DFT results

Ga$_{6}$As$_{3}$P$_{2}$Sb [No. 8] by MACE-MPA-0 (machine-learned potential) -> excess enthalpy over a mechanical mixture of Cm Ga$_{6}$P$_{5}$Sb and Cm Ga$_{6}$As$_{5}$Sb 25.35 meV atom⁻¹
AlB2-type MgB2 [P6/mmm], Re substituting for Mg, 1 in 24 by r2SCAN -> D(E) averaged from about 0.4 eV below to about 0.4 eV above E$_{F}$ 0.210 states/eV per atom
(010)-oriented PdAuBi$_{4}$ surface [No. 14], 10.2 Å thick film by PBEsol (remark: doubtful: this method may have relaxed the cell to another structure than the given one) -> vacuum work function 3.92 eV
HfCoAl [No. 157], $\mathrm{Hf_{Al}}$[0] center, 27-site supercell, all Δμ = 0 relative to the elemental phases by MACE-MPA-0 (machine-learned potential) -> energy of formation 1.12 eV
VMoIr$_{6}$ [No. 187], $\mathrm{O_{i}}$[0] center, 24-site supercell, all Δμ = 0 relative to the elemental phases by r²SCAN+D3(BJ) -> energy of formation 1.84 eV
Ca$_{6}$Al$_{2}$O [No. 12], $\mathrm{N_{O}}$ center, substituted fraction x = 1/4 by HSE06 -> substitution energy 3.45 eV
Sr2PbF6 [Immm] by r2SCAN -> Debye temperature (elastic) 311.8 K
CoCuO3 [R-3], (11-20) surface, 7.2 Å film by HSE06 (remark: doubtful) -> ionization potential 6.94 eV
TaMnPt$_{2}$ [No. 139] by HSE06 -> D(E) averaged from about 0.2 eV below to about 0.2 eV above E$_{F}$ 0.378 states/eV per atom, spin polarization around the Fermi energy -39.35 %, max. atomic spin moment m$_{s}$ 3.924 μB
WCr3 [Fm-3m], neutral Cr vacancy (next to 8 Cr), 32-atom cell, W-rich by HSE06 (remark: doubtful: it includes the strain energy of another functional's geometry) -> energy of formation 4.73 eV
Cs2AcYTe4 [Imm2] by MACE-MPA-0 (machine-learned potential) -> shear sound speed (polycrystalline) 1.643 km s⁻¹, Debye temperature (elastic) 154.6 K
NbMn$_{4}$In [No. 216], $\mathrm{Ge_{In}}$ center, substituted fraction x = 1/4 by HSE12 -> D(E) averaged from about 0.4 eV below to about 0.4 eV above E$_{F}$ 0.272 states/eV per atom, spin polarization around the Fermi energy -27.91 %, net spin magnetic moment per cell 54.95 μB, max. atomic spin moment m$_{s}$ 3.800 μB